Computed values

wurtzite ZnO:In with 4.17% cation-site substitution and 2.08% of cation sites vacant for charge compensation, fully relaxed, single Zn45In2O48 SQS, single domain / DFT-HSE06 (remark: the same calculation in r2SCAN+rVV10 missed its lab check) / piezo coefficient d33: 15.4 pm/V / piezo coefficient d31: -6.3 pm/V / piezo coefficient d15: -10.3 pm/V / effective thin-film piezoelectric constant d33,f, clamped in plane, along c: 8.73 pm/V
InGaZnO4 in a low-density amorphous state at 5.53 g/cm³, H atom (neighbours Zn at 1.73 Å (which has 4 O), Zn at 1.76 Å (3 O); nearest O at 2.38 and 2.59 Å) at interstitial H (charge 0; as H on metal; nearest metals Zn at 1.7 Å, Zn at 1.8 Å, Ga at 2.6 Å, Ga at 3.3 Å and Zn at 3.3 Å) / HSE06 on r2SCAN geometries (remark: a learned potential made the glass; this form is never the stable one in HSE06) / l = 0 component of the spin population in the atom's PAW augmentation sphere: 0.173 electrons
amorphous phase of In-Ga-Zn-O with 1:4:1 cation stoichiometry, Ga atom (neighbours O at 1.84, 1.88, 1.99 and 2.22 Å; nearest metal Ga at 2.82 Å; 1.76 Å from the defect) at an O vacancy (charge +1; the missing O was bonded to 3 Ga; nearest metals Ga at 1.6 Å, Ga at 1.8 Å, Ga at 2.4 Å, Ga at 3.6 Å and Ga at 3.7 Å) / HSE06 on r2SCAN geometries (remark: not checked against measurements; a learned potential made the glass; this method's Ga and In couplings were 30 to 70% too small in two measured radicals; the isotropic part lacks core polarization; this form is never the stable one in HSE06) / A_iso(⁶⁹Ga): 781 MHz / ⁶⁹Ga principal hyperfine coupling (smallest in magnitude): 731 MHz / principal value of A(⁶⁹Ga) with the second-largest magnitude: 736 MHz / gallium-69 principal hyperfine parameter A of largest magnitude: 876 MHz
cubic rhodium aluminide (Pm-3m), site-exchange disorder, long-range atomic order 0.91, ordered limit 1, random limit 0 / DFT-PBEsol / typical d_NN(Al–Al): 2.92 Å / typical separation of Al from its nearest Rh neighbour: 2.53 Å / typical d_NN(Rh–Rh): 2.94 Å